First-principles data

- Ba₃PbTi₂O₉ in P4mm, at 15 GPa: WC conduction-band effective mass 0.31 m₀
- ZrO2 in P42/nmc: HSE06@PBE theoretical minimum direct band gap 6.207 eV; vs experiment: ZrO2 (tetragonal, P42/nmc): smallest direct gap = 5.87 eV (film, nanostructure, 5 nm layers in Al2O3 nanolaminate, Al2O3 absorption subtracted, optical transmission and reflection)
- WMo₂Si₆ in C222, uniaxial [001] strain of -2.4%: r2SCAN lattice constant a 4.617 Å, unit-cell parameter b 7.991 Å, length of lattice vector c 6.431 Å, ρ 7.618 g/cm3, average nearest-neighbor distance 2.515 Å, shortest center-to-vertex distance in the Si coordination polyhedron 2.503 Å
- Cr in Im3̄m, at 3 GPa: r2SCAN theoretical bandgap energy 0.00 eV; vs experiment: Cr (bcc, Im-3m) at ambient pressure: band gap = 0 eV (a metal, no gap)